DFT results

When Sr2LaBiAlO4 in #129 is calculated with r²SCAN, the minimum plasma energy over polarizations is 0.01 eV, the ωp,mid/ωp,max (principal values) is 1, the solar-weighted absorptance of a planar surface is 54 %, the light transmittance τv of a layer of thickness 10 nm under daylight illumination is 94 %, the −Re(ε)/Im(ε) at a wavelength of 633 nm is 0.00 and the reflectance R at λ = 633 nm is 44 %.
We ran r2SCAN+rVV10 on K3C4S in P-3m1 and found that its minimum plasma energy over polarizations is 0.08 eV, its ωp,mid/ωp,max (principal values) is 1, its solar-weighted absorptance of a planar surface is 65 %, its light transmittance τv of a layer of thickness 10 nm under daylight illumination is 93 %, its −Re(ε)/Im(ε) at a wavelength of 1064 nm is 0.00 and its reflectance R at λ = 1064 nm is 66 %.
When Li7Mg6Pd6AgSn7 in #146 (wavelength: 633, thickness: 10) is calculated with r2SCAN+rVV10, the minimum plasma energy over polarizations is 5.33 eV, the ωp,mid/ωp,max (principal values) is 1, the optical transmission window width above the lowest-energy plasmon is 0.00 eV, the reflectance R at λ = 633 nm is 62 %, the −Re(ε)/Im(ε) at a wavelength of 633 nm is 1.59 and the lightness in CIE L*a*b* colour space is 54.
We ran r²SCAN on Ti2O2N in #12 and found that its minimum plasma energy over polarizations is 2.19 eV, its ωp,mid/ωp,max (principal values) is 0.91, its solar-weighted absorptance of a planar surface is 63 %, its light transmittance τv of a layer of thickness 200 nm under daylight illumination is 2 %, its −Re(ε)/Im(ε) at a wavelength of 555 nm is 0.00 and its reflectance R at λ = 555 nm is 20 %.